Simulation summary

We ran RPBE//rev-vdW-DF2 on the reaction Al(CH3)ClI* → Al(CH3)Cl* + I* on Al-terminated θ-CuAl2(001) (remark: this method puts whole depositions too far uphill) and found that its reaction energy at infinite separation of the adsorbed species is 0.07 eV.
When the reaction Hf(OiPr)4 → C12H27HfO4* + H* (by C-H scission; Hf(OiPr)4 = tetraisopropoxohafnium) at a full inhibitor layer of butanethiol (bound by BuSH → C4H9S* + ½ H2; 6.1 per nm²), less one molecule per cell, on bare Cu(111) surface (1.48 nm² surface unit cell) is calculated with optB88-vdW//r²SCAN+rVV10 (remark: not checked against measurements; a surface atom is drawn up, over an unknown barrier), the E(adsorbed products) − E(separated reactants) is 0.22 eV.
When the reaction Si-N + HBr → Si-Br + H-N of one molecule with one Si-N bond in Si2N2O in non-crystalline form (at one Si–N bond (1.72 Å) chosen for its low-lying transition state, where the attacked Si has 1 O and 3 N neighbors and the leaving N has 3 Si, at 87° and 122° to the bond) is calculated with PBE0-D3(BJ) on r²SCAN+rVV10 geometries (remark: the same calculation in r2SCAN+rVV10 missed its lab check on reaction energies; a learned potential made the glass; the attacked bond doesn't fully break), the overall reaction energy from the free gas molecule and guest-free glass to the product (negative if downhill) is 0.15 eV.
We ran optB88-vdW//r²SCAN+rVV10 on the reaction Ru(acac)2(CO)2 → Ru(acac)(CO)2* + acac* (Ru(acac)2(CO)2 = bis(acetylacetonato)dicarbonylruthenium) at a full inhibitor layer of (dimethylamino)trimethylsilane (bound by SiMe3(NMe2) → SiC5H14N* + ½ H2; 1.9 per nm²) on bare Ru(0001) surface (1.57 nm² surface unit cell) (remark: not checked against measurements; the inhibitors move aside, over an unknown barrier) and found that its E(adsorbed products) − E(separated reactants) is -0.40 eV.
When the reaction cyclo[CH(SiH2)CHCHCHCH]* → cyclo[CH(SiH)CHCHCHCH]* + H* on Si-terminated C49-TiSi2(021) (axes a < c < b) is calculated with RPBE//rev-vdW-DF2 (remark: not checked against measurements), the reaction energy at infinite separation of the adsorbed species is -0.62 eV.
We ran ωB97M-V//r²SCAN+rVV10 on the reaction BuSH → SBu* + H* (by S-H scission, opening one of the surface's Si-N bonds; BuSH = butanethiol) on β-Si3N4(0001) with Si-H and NH surface densities of 6.0 and 6.0 nm⁻² (1.50 nm² surface unit cell) (remark: not checked against measurements) and found that its E(adsorbed products) − E(separated reactants) is 0.49 eV.
When the reaction Si-H + H2S → Si-SH + H2 of one molecule with one Si-H bond in Si36N22C28H54 model of a-SiCN:H at 39 at% H (3 typical bonds, averaged) is calculated with PBE0-D3(BJ) on r²SCAN+rVV10 geometries (remark: the same calculation in r2SCAN+rVV10 missed its lab check on reaction energies; the glass is a bond-switching model), the energy of reaction (referenced to the free gas and pristine glass, with the byproduct desorbed to the gas phase, negative when favorable) is -0.43 eV.
We ran RPBE//rev-vdW-DF2 on the reaction MoCl5* + H* → MoCl4* + HCl* on Si-terminated Mo5Si3(110) (remark: this method puts whole depositions too far uphill; a bond is so stretched that an adsorbate may be little more than its pieces) and found that its reaction energy at infinite separation of the adsorbed species is 0.42 eV.
We ran r²SCAN+rVV10//rev-vdW-DF2 on the reaction Al(CH2CHCH2)(N(CH3)2)2* → Al(N(CH3)2)2* + CH2CHCH2* on Al/Rh-terminated RhAl(110) (remark: this method puts whole depositions too far uphill) and found that its reaction energy at infinite separation of the adsorbed species is -0.42 eV.
We ran HSE06-D3(BJ)//r²SCAN+rVV10 on the reaction SiHCl(g) → SiHCl* (addition to dangling bonds; the Si atom bridges the two sites) at the two atoms of the upper terrace's last dimer (bare Si and bare Si) on otherwise H-terminated Si(001)-(2×1) with rebonded SB steps (surface cell area 4.73 nm²) (remark: not checked against measurements) and found that its reaction energy relative to the separated reactants is -3.36 eV.
We ran optB88-vdW//rev-vdW-DF2 on the reaction CH3NCNCH2* → CH3NCN* + CH2* on Si-terminated CoSi2(111) (remark: not checked against measurements) and found that its reaction energy at infinite separation of the adsorbed species is -0.11 eV.
We ran r²SCAN+rVV10//rev-vdW-DF2 on the reaction CH2CH2OH* → CH2CHOH* + H* on Co(0001) (remark: not checked against measurements) and found that its reaction energy at infinite separation of the adsorbed species is -0.35 eV.
We ran r²SCAN+rVV10 on the reaction O-H* + Ru(tmm)(CO)3 → O-Ru(CO)3(tmm·H)* (Ru(tmm)(CO)3 = tricarbonyl(trimethylenemethane)ruthenium) at a full inhibitor layer of butanethiol (bound by BuSH + OH* → C4H9S* + H2O; 3.8 per nm²), less one molecule per cell, on disordered RuO2 layer on Ru(0001), with 3.8 OH per nm² (a model of ruthenium's native oxide) (1.57 nm² cell) (remark: not checked against measurements; its electronic state is in doubt; one patch of a glass that a learned potential made; the reference layer relaxed to a lower form) and found that its E(adsorbed products) − E(separated reactants) is 0.85 eV.
We ran r²SCAN+rVV10//rev-vdW-DF2 on the reaction Mo(NH3)F6* → Mo(NH3)F5* + F* on Mo/N-terminated β-Mo2N(001) (remark: this method puts whole depositions too far uphill; may include the slab's own magnetism) and found that its reaction energy at infinite separation of the adsorbed species is -0.37 eV.
We ran RPBE//rev-vdW-DF2 on the bond scission of adsorbed Al(CH3)Br that gives AlBr* and CH3* on the Al-terminated (110) surface of Al3Ta (remark: this method puts whole depositions too far uphill; the surface itself rearranges) and found that its reaction energy at infinite separation of the adsorbed species is 0.63 eV.
When the reaction CO* → C* + O* on Al-terminated γ-TiAl(110) is calculated with r²SCAN+rVV10//rev-vdW-DF2 (remark: not checked against measurements; the slab's lower magnetic state isn't used), the reaction energy at infinite separation of the adsorbed species is -2.12 eV.
When the reaction MoOBr2* → MoBr2* + O* on Si-terminated tetragonal MoSi2(112) is calculated with r²SCAN+rVV10//rev-vdW-DF2 (remark: this method puts whole depositions too far uphill), the reaction energy at infinite separation of the adsorbed species is -0.61 eV.
We ran RPBE//r²SCAN+rVV10 on the reaction O-H* + (O)2AlCl* → (O)3Al* + HCl (later ligand exchange; following O-H* + AlCl3 → O-AlCl2* + HCl and then O-H* + O-AlCl2* → (O)2AlCl* + HCl; the grafted Al is bonded to two O and one OH of the surface) on hydroxylated α-Al2O3(0001), with 15.3 bridging OH per nm² (1.37 nm² cell) (remark: not checked against measurements) and found that its reaction energy ΔEr to the isolated products is 1.66 eV.
When the decomposition of chemisorbed or physisorbed ScBr2 to surface-bound ScBr and Br on Al/Sc-terminated Al3Sc(111) is calculated with r²SCAN+rVV10//rev-vdW-DF2 (remark: this method puts whole depositions too far uphill), the reaction energy at infinite separation of the adsorbed species is 0.90 eV.
We ran HSE06-D3(BJ)//r²SCAN+rVV10 on the reaction H* + H* → H2(g) (recombinative desorption) at two neighbouring top atoms (Ga-H and Ga-H) on H-covered GaN(0001), with one Mg atom in the nearest like top site that isn't bonded to the site (H on three top atoms in four, 1.05 nm² cell) (remark: not checked against measurements; other bonds change too; the surface rearranged as it relaxed) and found that its reaction energy ΔEr to the isolated products is 0.28 eV, its ΔE_rxn (adsorbed products, before desorption) is 0.06 eV and its desorption energy of the gaseous product is 0.23 eV.
We ran r²SCAN+rVV10 on the reaction MoCl5 → MoCl4* + Cl* at a full inhibitor layer of 3-hexyne (bound by hexyne + H* → C6H11*; 2.7 per nm²) on a-TiO2 with a surface OH coverage of 4.1 per nm² (1.46 nm² surface unit cell) (remark: not checked against measurements; one patch of a glass that a learned potential made) and found that its E(adsorbed products) − E(separated reactants) is -0.72 eV.
We ran r²SCAN+rVV10 on the reaction MoO2(acac)2 → MoO(acac)2* + O* (MoO2(acac)2 = bis(acetylacetonato)dioxomolybdenum) on bare W(110) surface (1.48 nm² surface unit cell) (remark: not checked against measurements; a structure isn't fully relaxed; other bonds change too) and found that its E(adsorbed products) − E(separated reactants), with the surface annealed is -7.15 eV.
When cyclo[CCHCHCHCH]* → cyclo[CCCHCHCH]* + H* on δ-Ni2Si(100) with Ni termination, lattice axes ordered b < a < c is calculated with rev-vdW-DF2 (remark: not checked against measurements), the reaction energy at infinite separation of the adsorbed species is 0.20 eV.
When the reaction Si(nBu)(OH)3 → C4H11O3Si* + H* (by O-H scission; Si(nBu)(OH)3 = butyltrihydroxysilane) on bare Mo(110) surface (1.12 nm² surface unit cell) is calculated with RPBE//r²SCAN+rVV10 (remark: not checked against measurements), the E(adsorbed products) − E(separated reactants), with the surface annealed is -1.35 eV.
We ran rev-vdW-DF2 on PO* dissociation to O* and P* on the Si-terminated Mo3Si(110) surface (remark: not checked against measurements) and found that its reaction energy at infinite separation of the adsorbed species is -0.76 eV.
We ran rev-vdW-DF2 on the reaction Ir(EtCp)* → Ir* + (EtCp)* on Ir(211) (remark: this method puts whole depositions too far uphill) and found that its reaction energy at infinite separation of the adsorbed species is 0.04 eV.
When the reaction O-H* + O-InMe2* → (O)2InMe* + CH4 (later ligand exchange; following O-H* + InMe3 → O-InMe2* + CH4; the grafted In is bonded to one O and one OH of the surface) on hydroxylated rutile SnO2(110) with terminal OH at 4.7 nm⁻² and bridging OH at 4.7 nm⁻² (surface cell area 1.29 nm²) is calculated with ωB97M-V//r²SCAN+rVV10 (remark: not checked against measurements; sensitive to the slab's thickness), the reaction energy ΔEr to the isolated products is -0.25 eV, the ΔE_rxn (adsorbed products, before desorption) is -0.45 eV and the desorption energy of the gaseous product is 0.20 eV.
We ran optB88-vdW//rev-vdW-DF2 on the dissociation of adsorbed SiFI3 into adsorbed SiI3 and adsorbed F on the Ru/Si-terminated (110) surface of CsCl-type RuSi (remark: not checked against measurements) and found that its reaction energy at infinite separation of the adsorbed species is -1.04 eV.
When the reaction [C2F3O2]* + HfCp(NMe2)3 → NMe2* + [C2F3O2]Hf(C5H5)(NMe2)2* (HfCp(NMe2)3 = (cyclopentadienyl)tris(dimethylamido)hafnium) at a full inhibitor layer of CF3COOH (bound by CF3COOH + OH* → C2O2F3* + H2O; 4.2 per nm²) on amorphous HfO2 with 6.7 OH per nm² (1.19 nm² cell) is calculated with rev-vdW-DF2//r²SCAN+rVV10 (remark: not checked against measurements; one patch of a glass that a learned potential made), the E(adsorbed products) − E(separated reactants) is -0.06 eV.
When the reaction OH* → H* + O* on Rh(111) precovered with 7.9 O per nm² (1.01 nm² cell) is calculated with r²SCAN+rVV10//rev-vdW-DF2 (remark: not checked against measurements; the layer rearranges into a higher form than its reference, and a lower one may exist; the search may have missed a lower arrangement of the layer; the slab's lower magnetic state isn't used), the reaction energy at infinite separation of the adsorbed species is 0.30 eV.
We ran RPBE//rev-vdW-DF2 on the reaction SiBr2Cl* → SiBrCl* + Br* on Si-terminated ZrSi2(021) (axes c < a < b) (remark: not checked against measurements) and found that its reaction energy at infinite separation of the adsorbed species is -0.78 eV.
We ran RPBE//rev-vdW-DF2 on the reaction BH3* + Cl* → BH2* + HCl* on Ni(111) (remark: not checked against measurements) and found that its reaction energy at infinite separation of the adsorbed species is 1.33 eV.